First-principles data

Task: estimate the r2SCAN on HSE06 geometries result for a defect pair of phosphorus replacing silicon and nitrogen replacing oxygen in α-quartz silicon dioxide (space group P3221, no. 154) (charge +1, spin 1/2, about C1 symmetry, nucleus: O with 2 Si at 1.60 to 1.62 Å, 2.69 Å from the atom with the most spin) (remark: in a test radical the isotropic part was over 25% off the all-electron value).
Answer: isotropic ¹⁷O HFCC -3.94 MHz and anisotropic part b of the ¹⁷O hyperfine interaction (A∥ = a_iso + 2b) -8.51 MHz

Q: What does LAK on r2SCAN geometries give for an O atom (bonded to 2 In and 1 Zn at 1.93 to 2.08 Å) in amorphous InGaZnO4 cooled from the melt at 270 K/ps (defect-free, quenched sample 6) (remark: such values missed their lab check; a learned potential made the glass)?
A: The nuclear quadrupole coupling constant C_Q of ¹⁷O is 4.54 MHz.